Simulation summary

formula; symmetry; system; theory; remark; top optical phonon [cm⁻¹]
HgAg2GeS2Te2; #42; -; r2SCAN meta-GGA; without LO-TO splitting; 340
FeSi-type RuGe; -; under uniaxial strain of +2% in the [111] direction, other dimensions fixed; r2SCAN meta-GGA; without LO-TO splitting; 295
tin lead germanide (SnPbGe2); #26; biaxially strained by -0.8% in the (001) plane; r2SCAN meta-GGA; without LO-TO splitting; 229
NbWGeSi3; #8; -; PET-OMAD-S (machine-learned potential); without LO-TO splitting; 368